We ran r²SCAN on NbP (space group Fm-3m, #225) (remark: doubtful: it includes the strain energy of another functional's geometry) and found that its relative total energy (I41md phase taken as zero) is 406.4 meV atom⁻¹. We ran PW91 on TaAs (space group P63mc) (remark: doubtful: it includes the strain energy of another functional's geometry) and found that its relative total energy (I41md phase taken as zero) is 763.1 meV atom⁻¹. We ran PET-MAD-S 1.6 (machine-learned potential) on zinc-blende NbN (space group F-43m) and found that its relative total energy (I41md phase taken as zero) is 448.7 meV atom⁻¹.